compound  space group  case  theory  remark  result
reaction CHC* + O* → C2* + OH* on the Rh(111) surface  -  -  harmonic transition-state theory on r2SCAN+rVV10//rev-vdW-DF2  the same calculation in rev-vdW-DF2 missed its lab check on barriers; the slab's lower magnetic state isn't used  base-10 logarithm of the per-site forward rate constant in s⁻¹ at 200 °C and unit coverages -4.2; base-10 logarithm of the per-site forward rate constant in s⁻¹ at 300 °C and unit coverages -1.1; base-10 logarithm of the per-site forward rate constant in s⁻¹ at 400 °C and unit coverages 1.0; log10 of the site-normalized backward rate constant in s⁻¹ at unit coverages, 300 °C 5.2
β-Si3N4(0001) functionalized with NH2 at 6.0/nm² and NH at 6.0/nm²  -  band of the bend of CH bonded to two C and Hf (the 5th highest in wavenumber of 5 such; 3 modes per cell) at the reacting site after the step N-H* + HfCp(NMe2)3 → N-Hf(C5H5)(NMe2)2* + HNMe2, in-plane cell area of 1.5 nm²  r2SCAN+rVV10  such values missed their lab check in r2SCAN+rVV10; the product may have lower forms  harmonic freq. (intensity-weighted avg.) 816 cm^-1; harmonic vibrational frequency upon H-to-D isotopic substitution 626 cm^-1
gas-phase reaction e + MoO2Cl → MoOCl + O⁺ + 2e  -  -  CCSD(T)//ωB97X-D3(BJ)  not checked against measurements; a large triples correction  thermodynamic threshold (T = 0 K) 19.83 eV
gas-phase dissociation SnH3(NEt2) → SnH2(NEt2) + H  -  -  ωB97M-V//ωB97X-D3(BJ)  not checked against measurements  bond dissociation energy (BDE) at 0 K 3.02 eV
amorphous InGaZnO4 (cooled at 270 K/ps)  -  O atom (bonded to 1 In, 1 Ga and 2 Zn at 1.93 to 2.11 Å), defect-free, quenched sample 1  r2SCAN  such values missed their lab check; a learned potential made the glass  nuclear quadrupole coupling constant C_Q of ¹⁷O -1.86 MHz; asymmetry parameter η of the electric field gradient tensor 0.57
SiH3 adsorbed on Si-terminated TiSi(210) (axes b < c < a)  -  -  optB88-vdW//rev-vdW-DF2  the same calculation in rev-vdW-DF2 missed its lab check  ΔE_form (ref. SiH4(g) and H2(g)) -0.84 eV
anatase-phase TiO2 with 1 Ti replaced by Gd and 1 O replaced by F in a cell of 8 formula units  -  most stable configuration found, fully relaxed cell, monoclinic Cm, parent anatase axes with a ≤ b, monodomain, constant strain, T = 0 K  r2SCAN+rVV10 with PBEsol's Born charges and ε∞  this method missed its lab check; a very soft mode makes the permittivity uncertain along one axis; functionals disagree over twofold along one direction; the cell is polar, so this may be a frozen ferroelectric's response  mean static relative permittivity 79.6; static ε_r (E ∥ a) 38.3; static κ along the b axis 176; static relative permittivity along the c axis 24.1
the gas-phase reaction MoMe6 + H2O → MoMe5(OH) + CH4  -  -  r2SCAN-D4//PBE0-D3(BJ)  not checked against measurements  enthalpy of reaction at 298 K -136.4 kJ mol⁻¹
cleavage of the Si–N bond of the silicon nitride cluster model Si(NH2)F2-N(SiH3)2 by H3PO4 in aqueous solution  -  microsolvated by 3 extra waters, 1 mol/L etchant, associative route  ωB97M-V/SMD//B3LYP-D4  this method missed its lab check  E_el(INT3, adduct) − E_el(separated reactants) -107.8 kJ mol⁻¹; E_el(TS4, H transfer) − E_el(separated reactants) -88.3 kJ mol⁻¹; ΔE(INT4, adduct) vs. separated reactants -108.8 kJ mol⁻¹; electronic energy of the fifth transition state relative to the separated reactants (H transfer) -108.1 kJ/mol; ΔE_elec(separated reactants → adduct IM5) -128.4 kJ mol⁻¹; electronic energy of the sixth transition state relative to the separated reactants (Si-N breaks) -101.6 kJ/mol
La7Ir3  P63mc  DFT-r2SCAN optimised crystal structure  r2SCAN + Boltzmann transport with a constant relaxation time  this method missed its lab check on Hall coefficients for a constant mean free path  ordinary low-field Hall coefficient R_H for B ∥ a at 295 K (negative for electrons) 5.99 ×10⁻¹⁰ m³/C; R_H (ordinary, B → 0, B ∥ c, T = 295 K, negative if electron-like) 7.63 ×10⁻¹⁰ m³/C; direction-averaged ordinary low-field Hall coefficient R_H at 295 K (negative for electrons) 6.54 ×10⁻¹⁰ m³/C
the reaction (CH3)3CNH* → (CH3)3CN* + H* on Si-terminated TaSi2(10-12)  -  -  rev-vdW-DF2  -  length of the breaking N-H bond in the transition state 1.58 Å; ν_imag of the transition state (magnitude, slab frozen) 1356 cm^-1; net adsorbate charge at the transition state from Bader analysis -1.21 e; ΔE_ZPE‡ for the forward reaction -0.23 eV
AlN(0001) with 0.75 ML NH2 and 0.25 ML NH3 on the top-layer Al atoms  -  band of the wag of NH2 bonded to Al (mixed with the torsion of NH2 bonded to Al; motion of the slab's own bonds; the 3rd highest in wavenumber of 3 such; 6 modes per cell), in-plane cell area of 1.0 nm²  PBEsol  not checked against measurements; the slab has an unscreened polarization field  infrared band strength per cell for out-of-plane polarisation 3.0 km/mol
reactant complex of the gas-phase reaction Al(CH3CH(CH3)O)(CH3)2 + Si(NH2)(OSiH3)3 → Al(CH3)2(NH2) + Si(OSiH3)3(OCH(CH3)2)  -  singlet; second reactant: a molecular model of an amino group on oxide; surface modeled: silicon oxynitride  ωB97M-V//ωB97X-D3(BJ)  not checked against measurements  relative enthalpy ΔH at 298 K (isolated reactants taken as zero) -113.6 kJ mol⁻¹
SiBrCl adsorbed on the Si-terminated (10-11) surface of hexagonal MoSi2  -  -  optB88-vdW//rev-vdW-DF2  the same calculation in rev-vdW-DF2 missed its lab check; some starts fell apart, so it may be short-lived  formation energy (gas-phase reference states: HCl, SiH4, HBr, H2) -2.67 eV
monoclinic Hf0.25Zr0.75O2, space group P21/c, with Ge substituted on 6.25% of the cation sublattice  -  zero pressure, one Zr23Hf7Ge2O64 SQS  HSE06  -  mean static dielectric constant at fixed strain 19.0; lowest principal static dielectric constant at constant strain 16.5; intermediate principal component of the static permittivity tensor (clamped) 19.4; largest principal static ε_r at constant strain 21.0
alpha-aluminium trifluoride  -  As substituting for F  r2SCAN  -  nearest-neighbour As–F distance, charge state +4 1.75 Å; arsenic displacement from the lattice site in the +4 charge state 1.16 Å; nearest-neighbour As–F distance, charge state +3 1.80 Å; arsenic displacement from the lattice site in the +3 charge state 1.12 Å; nearest-neighbour As–F distance, charge state +2 2.26 Å; arsenic displacement from the lattice site in the +2 charge state 1.30 Å
NH2NH adsorbed on the Ru(0001) surface with 1.9 preadsorbed EtCp ligands per nm²  -  in-plane cell area 1.59 nm²  RPBE//rev-vdW-DF2  the same calculation in rev-vdW-DF2 missed its lab check on clean surfaces; the clean surface's cell may differ in width  ΔE_ads relative to the clean surface (positive = weaker adsorption) 0.53 eV
O interstitial in amorphous In-Zn-O (In:Zn = 2:1)  -  at a site where it rests at charge 0 as a peroxide ion, with O bonded to Zn at 2.03 Å, In at 2.18 Å, Zn at 2.44 Å, and O bonded to Zn at 2.09 Å, In at 2.28 Å, In at 2.56 Å  HISS  a learned potential made the glass; not checked against measurements, and a related check on crystals missed; one site in one model  E_c − ε(-2/0) 0.71 eV; ε(-2/0) − E_v 2.13 eV
helium–germanium neutral-atom pair in isolation  -  lowest-energy electronic solution found  scalar-relativistic r2SCAN  -  highest occupied molecular orbital energy at a separation of 0.07 Å -6.36 eV; highest occupied molecular orbital energy at a separation of 0.1 Å -6.29 eV; highest occupied molecular orbital energy at a separation of 0.125 Å -6.33 eV; highest occupied molecular orbital energy at a separation of 0.15 Å -6.42 eV; highest occupied molecular orbital energy at a separation of 0.2 Å -6.57 eV; highest occupied molecular orbital energy at a separation of 0.25 Å -6.63 eV
elementary step CH3C(CH)CH2* → CH2C(CH)CH2* + H* at the Al/Ir-terminated (110) surface of IrAl  -  -  optB88-vdW//rev-vdW-DF2  the same calculation in rev-vdW-DF2 missed its lab check  activation energy from the adsorbed reactant 0.93 eV
the gas-phase dissociative ionization e⁻ + V(O)Me2 → V(O)Me⁺ + CH3 + 2 e⁻  -  -  ωB97M-V//ωB97X-D3(BJ)  not checked against measurements  thermodynamic threshold (T = 0 K) 10.24 eV
elemental silicon-I  -  complex of a C interstitial defect and a substitutional Ge dopant, charge -1, spin 1/2, about Cs symmetry, nucleus: Si with 1 C at 1.80 Å, 2 Si at 2.32 Å and 1 Ge at 2.47 Å, 3.02 Å from the atom with the most spin  HSE06  the isotropic part lacks core polarization  Si-29 contact hyperfine constant -67.2 MHz; anisotropic part b of the silicon-29 hyperfine interaction (where A∥ = a + 2b) -1.27 MHz
gas-phase ion-pair formation e⁻ + Ir(EtCp)(C2H4)2 → Ir(EtCp)(C2H4)⁻ + C2H4⁺ + e⁻  -  -  PBE0-D3(BJ)//ωB97X-D3(BJ)  not checked against measurements  thermodynamic threshold (T = 0 K) 11.59 eV
single Pt atom on free-standing ML h-BN with an N-rich 5-7 tilt grain boundary (N-N bonds, misorientation 21.8°)  -  -  r2SCAN+rVV10  this method missed its lab check  adsorption energy at the most stable site, relative to the isolated atom (positive = bound) 2.17 eV; energy at the penetration transition state, referenced to the free atom 0.02 eV; E_f at the lowest-energy site (μ_Pt = bulk Pt) 3.94 eV; transition-state energy for passing through the sheet, relative to bulk Pt 6.13 eV; energy change from an adatom on the pristine sheet to the most stable site -0.47 eV; saddle-point energy for permeation through the sheet, relative to an adatom on the pristine sheet 1.73 eV
HfF4(100) plus one HfF4 unit  -  reaction Hf* + 4 F* + TMEDA(g) → HfF4(TMEDA)(g) (TMEDA = tetramethylethylenediamine) at the added Hf atom (originally bonded to 6 F), surface area of 1.52 nm² per cell  ωB97M-V//r2SCAN+rVV10  not checked against measurements  overall reaction energy per atom removed -0.03 eV
corundum (aluminum(III) oxide)  -  As substituting for Al, charge -2, atom: As with 3 O at 2.00 Å, part of the defect  PBEsol ΔSCF on r2SCAN geometries  such values missed their lab check  As 3d binding energy minus that of arsenic substituting for aluminum in charge state +2 -5.92 eV
TaN  P-6m2  Ni migration by the vacancy mechanism, on Ta's site, paired with a vacancy of Ta  PBEsol on r2SCAN geometries  not checked against measurements; a lower path may be missing; activation energies built on it missed their lab check  barrier to migration parallel to the (001) plane 2.97 eV; upper bound on the migration barrier for three-dimensional diffusion 3.97 eV; maximum saddle-point energy of the dopant-moving jumps, with the lowest dopant–vacancy pair as zero 1.48 eV
chromium–osmium neutral-atom pair in isolation  -  state: lowest found, ratio: interaction energy / unscreened nuclear repulsion energy  scalar-relativistic r2SCAN  not checked against measurements; lacks spin-orbit coupling, which matters here  screening function of the repulsive pair potential at 1.6 Å 8.27e-05; screening function of the repulsive pair potential at 1.8 Å -9.68e-05; screening function of the repulsive pair potential at 2 Å -0.000159
HF on the Al-terminated (100) surface of RuAl  -  -  optB88-vdW//rev-vdW-DF2  the same calculation in rev-vdW-DF2 missed its lab check on binding energies; some starts fell apart, so it may be short-lived  harmonic Gibbs free energy of adsorption at 10 Pa and 200 °C 0.62 eV; harmonic Gibbs free energy of adsorption at 10 Pa and 300 °C 0.82 eV; harmonic Gibbs free energy of adsorption at 10 Pa and 400 °C 1.01 eV
the gas-phase dissociative electron attachment e⁻ + C2H5Cl → C2H5⁻ + Cl  -  parent molecule: chloroethane  CCSD(T)//ωB97X-D3(BJ)  not checked against measurements  thermodynamic threshold (T = 0 K) 3.77 eV
Ga-Zn-O in the amorphous phase (Ga:Zn at. ratio 1:1)  -  O atom (bonded to 1 Ga and 3 Zn; 2.77 Å from the defect) at an O vacancy (charge 0; the missing O was bonded to 1 Ga and 3 Zn; nearest metals Ga at 1.6 Å, Zn at 1.8 Å, Zn at 2.5 Å, Zn at 2.7 Å and Ga at 3.6 Å)  HSE06 on r2SCAN geometries  such values missed their lab check; a learned potential made the glass  nuclear quadrupole coupling constant C_Q of ¹⁷O 2.04 MHz
complexation of [TeCl2(OH)2(H2O)] by Cl⁻ in water that consumes H⁺ and yields [TeCl3(OH)(H2O)] plus H2O  -  -  ωB97M-V/SMD//B3LYP-D4 with 12 explicit outer waters  not checked against measurements, and ωB97M-V/SMD's mean absolute error on binding constants is 1.8 log units  log K at 25 °C -3.8; Δ_rG° at 25 °C 21.6 kJ mol⁻¹